Simulation summary

Q: What does GGA-PBEsol give for the (001) face of indium metal (In) in Fm$\bar{3}$m (film 16.8 angstroms in thickness) (remark: doubtful: it includes the strain energy of another functional's geometry)?
A: The surface energy is 0.49 J m⁻².
In the lab, In (I4/mmm) shows a mean surface energy of 0.63 J/m² (generally measured just below melting point).

Q: What does GGA-PBE give for the RuNiGe$_2$(100) surface in P2$_1$ (film 4.8 angstroms in thickness)?
A: The average distance from each atom to its closest neighbor is 2.429 Å, the geometric slab thickness excluding atomic radii is 3.243 Å and the shortest interatomic distance is 2.411 Å.